orthorhombic ZrPtGa2 (Pnma), neutral Pt-on-Zr antisite defect, 32-atom supercell by PBEsol → average DOS within approximately ±0.4 eV of the Fermi level 0.354 states/eV per atom
monoclinic MnB3 (C2/m) by mTASK → average DOS within approximately ±0.4 eV of the Fermi level 0.184 states/eV per atom, spin polarization near EF 7.01 %, maximum atom-resolved spin moment 2.062 μB
Sr2WAgO6 (C2/m) by r²SCAN-L → average DOS within approximately ±0.4 eV of the Fermi level 0.230 states/eV per atom
orthorhombic CrZr2TaC4 (Cmmm), neutral vacancy on the Cr sublattice, 32-atom supercell by HISS → average DOS within approximately ±0.4 eV of the Fermi level 0.139 states/eV per atom, spin polarization near EF 46.64 %, total spin moment ms of the cell 5.984 μB, maximum atom-resolved spin moment 2.752 μB
tetragonal CrMoB (P4/nbm) by HSE06 → average DOS within approximately ±0.4 eV of the Fermi level 0.514 states/eV per atom
tetragonal La2Ir4GeAs3 (P-4m2) by r²SCAN+SOC → average DOS within approximately ±0.4 eV of the Fermi level 0.502 states/eV per atom
MgPdGa (Pnma) by r2SCAN → average DOS within approximately ±0.4 eV of the Fermi level 0.294 states/eV per atom
orthorhombic Cr3GaC (Cmcm), neutral interstitial N, 30-atom supercell by HSE06 → average DOS within approximately ±0.4 eV of the Fermi level 0.254 states/eV per atom, spin polarization near EF -30.48 %, total spin moment ms of the cell 28.98 μB, maximum atom-resolved spin moment 2.051 μB
hexagonal MgZr4InC2 (P-6m2), In-site Zn, 1 out of 4 by HISS → average DOS within approximately ±0.4 eV of the Fermi level 0.404 states/eV per atom
tetragonal La8Si5As (I-4), neutral As-on-Si antisite defect (site 1 of 2), 28-atom supercell by HISS → average DOS within approximately ±0.4 eV of the Fermi level 0.579 states/eV per atom
L12 TiRh3, Ti-site W, 1 out of 8 by PBEsol → average DOS within approximately ±0.4 eV of the Fermi level 0.801 states/eV per atom
orthorhombic VW3N4 (Pmm2) by EV93 → average DOS within approximately ±0.4 eV of the Fermi level 0.526 states/eV per atom
monoclinic Hf2Ti3Si4 (P21/c) by r2SCAN → average DOS within approximately ±0.4 eV of the Fermi level 0.555 states/eV per atom
Sc2InSe (R-3m), Sn substituting for In, 1 in 7 by MS-B86bl → average DOS within approximately ±0.4 eV of the Fermi level 0.449 states/eV per atom
tetragonal Nb8RhCo2Sb4 (I-42m), neutral vacancy on the Sb sublattice, 30-atom supercell by r2SCAN → average DOS within approximately ±0.4 eV of the Fermi level 0.793 states/eV per atom
trigonal PtAuGa2 (P-3m1), Au-site Pd, 1 out of 9 by PBEsol → average DOS within approximately ±0.4 eV of the Fermi level 0.346 states/eV per atom